Simulation summary

* HCOOH* → HCOO* + H* on Cp-precovered Ru(0001) (1.9 Cp/nm²), 1.59 nm² cell: rev-vdW-DF2 (remark: not checked against measurements) reaction energy (each species adsorbed separately) -1.38 eV
* otherwise clean Ge(001)-2×1, reaction PHC(CH3)3* → PC(CH3)3* + H* (decomposition of an adsorbed fragment; the group's H moves to a surface Ge atom that is bonded to its site, and its P atom bonds to a surface Ge atom that is bonded to its site) at neighbouring atoms of two dimers in one row (Ge-PHC(CH3)3 and Ge-H), 2.56 nm² cell: RPBE//r2SCAN+rVV10 (remark: not checked against measurements) reaction energy 0.36 eV, reaction energy (to the product, at the best site found) 0.31 eV
* the reaction Al(C2H5)F2* → Al(C2H5)F* + F* on Al/Ru-terminated RuAl(110): RPBE//rev-vdW-DF2 (remark: this method puts whole depositions too far uphill) reaction energy (each species adsorbed separately) 0.51 eV
* HCOOH* → HCO* + OH* on (CH3)3CN-precovered Mo(321) (3.0 (CH3)3CN/nm²), 1.67 nm² cell: optB88-vdW//rev-vdW-DF2 (remark: not checked against measurements; the layer rearranges into a lower form than its reference; the layer has a lower arrangement that the search missed; the search may have missed a lower arrangement of the layer) reaction energy (each species adsorbed separately) -1.80 eV
* GaF3(01-12) at its fivefold site, ligand transfer F* + BCl3 → Cl* + BFCl2, which hands Cl to a top Ga atom (originally bonded to 5 F; already with 2 Cl in place of as many F), 2.01 nm² cell: ωB97M-V//r2SCAN+rVV10 (remark: not checked against measurements; other bonds change too) reaction energy (from the separated reactants to the separated products) -0.20 eV, reaction energy (from the separated reactants to the adsorbed products, before desorption) -1.02 eV, desorption energy of the gaseous product 0.82 eV
* the reaction TaI2* → TaI* + I* on Al-terminated Al3Ta(110) precovered with 17.2 Al per nm², 1.4 nm² cell: optB88-vdW//rev-vdW-DF2 (remark: this method puts whole depositions too far uphill; the surface itself rearranges; an adsorbed state may be short-lived; the products may have a lower form, or attract) reaction energy (each species adsorbed separately) 0.42 eV
* dissociation of adsorbed Cp into adsorbed cyclo[CCHCHCHCH] and an adsorbed H atom on Cu(111): r2SCAN+rVV10//rev-vdW-DF2 (remark: not checked against measurements) reaction energy (each species adsorbed separately) 1.08 eV
* hydroxylated monoclinic HfO2(-111), with 2.3 terminal OH, 2.3 bridging OH and 2.3 H2O per nm², reaction O-H* + TiCl4 → O-TiCl3* + HCl (first ligand exchange), 1.31 nm² cell: rev-vdW-DF2//r2SCAN+rVV10 (remark: not checked against measurements; other bonds change too) reaction energy (from the separated reactants to the separated products) -1.01 eV, reaction energy (from the separated reactants to the adsorbed products, before desorption) -1.43 eV, desorption energy of the gaseous product 0.42 eV
* glassy As2Se3, reaction Se-Se + H2 → Se-H + H-Se of one molecule with one Se-Se bond, at one 2.37 Å bond picked for a low transition state, with the attacked Se bonded to 1 Se and 1 As, and the leaving Se to 1 Se and 1 As at an angle of 86° to the bond: rev-vdW-DF2 on r2SCAN+rVV10 geometries (remark: the same calculation in r2SCAN+rVV10 missed its lab check on reaction energies; a learned potential made the glass) reaction energy (from the free gas and the empty glass, negative if favourable) 0.16 eV
* reaction HfCpCl3* + SiI3* → HfCpCl2* + SiClI3* on Si-terminated HfSi(210) (axes b < c < a): optB88-vdW//rev-vdW-DF2 (remark: this method puts whole depositions too far uphill; an adsorbate has partly split; a pose with a barely broken bond is lower) reaction energy (each species adsorbed separately) 0.43 eV
* bare Cu2O(111), reaction AlMe3 → AlMe2* + Me* (dissociative adsorption), 1.24 nm² cell: HSE06-D3(BJ)//r2SCAN+rVV10 (remark: not checked against measurements; the reference surface relaxed to a lower form) reaction energy (from the separated reactants to the product) -3.09 eV
* the reaction Ta(NH2)I4* → TaI4* + NH2* on N-terminated ε-TaN(10-11): rev-vdW-DF2 (remark: this method puts whole depositions too far uphill) reaction energy (each species adsorbed separately) -0.52 eV
* SiH2(ads) → SiH(ads) + H(ads) on CoSi2(110) with mixed Co/Si termination: rev-vdW-DF2 (remark: not checked against measurements) reaction energy (each species adsorbed separately) -0.36 eV
* single-silanol-terminated (101) surface of α-cristobalite SiO2 with a hydroxyl density of 4.9 nm⁻², etch step (*O)SiF(CH3)2 + HF(g) + NH3(g) → *OH + NH3(g) + SiF2(CH3)2(g) (HF breaking the last Si-O back bond, with NH3 as the proton's relay), 1.63 nm² cell: rev-vdW-DF2//r2SCAN+rVV10 (remark: not checked against measurements) reaction energy (from the separated reactants to the separated products) -0.05 eV, reaction energy (from the separated reactants to the adsorbed products, before desorption) -1.13 eV, desorption energy of both gaseous products 1.08 eV
* conversion of adsorbed CHC(O)CHC(O)O and adsorbed oxygen into adsorbed CC(O)CHC(O)O and adsorbed OH on Rh(100): r2SCAN+rVV10//rev-vdW-DF2 (remark: not checked against measurements) reaction energy (each species adsorbed separately) 0.00 eV
* NiCl2* dissociation to NiCl* and Cl* on the Ni/Si-terminated NiSi(111) surface at a preadsorbed CH3 coverage of 5.2 nm⁻², 1.16 nm² cell: r2SCAN+rVV10//rev-vdW-DF2 (remark: this method puts whole depositions too far uphill; the layer rearranges into a higher form than its reference, and a lower one may exist; it may split as it lands) reaction energy (each species adsorbed separately) -0.06 eV
* reaction Al(C2H5)(EtCp)* → Al(C2H5)* + (EtCp)* on Al-terminated NiAl(100): rev-vdW-DF2 (remark: this method puts whole depositions too far uphill; an adsorbate's ring lies on the surface, and has nearly left its metal) reaction energy (each species adsorbed separately) -1.19 eV
* InAs (111)B (clean, 2x2 reconstruction), reaction Al(CH3)3(g) → Al(CH3)2* + CH3* (dissociative adsorption) at two atoms of one trimer (bare As and bare As), 1.92 nm² cell: ωB97M-V//r2SCAN+rVV10 (remark: not checked against measurements; other bonds change too) reaction energy (from the separated reactants to the product) 0.52 eV
* glassy HfSiO4, reaction Si-O + HCl → Si-Cl + H-O of one molecule with one Si-O bond, mean over 3 typical bonds: PBE0-D3(BJ) on r2SCAN+rVV10 geometries (remark: the same calculation in r2SCAN+rVV10 missed its lab check on reaction energies; a learned potential made the glass; the search is unsure in glasses with a metal; many such bonds gave no path; at some sites the attacked bond doesn't fully break) reaction energy (from the free gas and the empty glass, negative if favourable) 1.14 eV
* amorphous Si3N4 with 4.3 NH2 and 4.3 NH per nm², etch step (*N)3Si(NH2) + HCl(g) → (*N)2SiCl(NH2) + *NH (HCl breaking the Si-N back bond), at a site where one Si atom starts bonded to N at 1.73, N at 1.73, N at 1.79, N at 1.79 Å, 1.16 nm² cell: r2SCAN+rVV10 (remark: not checked against measurements; one patch of a glass that a learned potential made; one site of one small amorphous model; the surface is metastable, as it has a lower form) reaction energy (from the separated reactants to the product, at the best site found) -1.45 eV
* CH2CCH2* → CH2CCH* + H* on Co(0001): RPBE//rev-vdW-DF2 (remark: not checked against measurements; the program warned about an electronic state) reaction energy (each species adsorbed separately) -0.64 eV
* chlorinated α-Al2O3(0001), with 5.1 terminal Cl and 5.1 bridging OH per nm², reaction O-H* + InMe3 → O-InMe2* + CH4 (first ligand exchange), 1.37 nm² cell: r2SCAN+rVV10 (remark: not checked against measurements) reaction energy (from the separated reactants to the separated products) -1.42 eV
* reaction Cu(cyclo[CCH2CH2CHCHCH2CH2CH])(hfac)* → Cu(hfac)* + cyclo[CCH2CH2CHCHCH2CH2CH]* on Al/Cu-terminated θ-CuAl2(101), hfac: hexafluoroacetylacetonate: rev-vdW-DF2 (remark: this method puts whole depositions too far uphill) reaction energy (each species adsorbed separately) -0.60 eV
* bare (010) surface of β-Ga2O3, etch step SF4(g) → F (on 2 Ga) + SF3 (on 1 O) (SF4 breaking its S-F bond), 1.37 nm² cell: rev-vdW-DF2//r2SCAN+rVV10 (remark: not checked against measurements; the surface is metastable, as it has a lower form) reaction energy (from the separated reactants to the product) -1.98 eV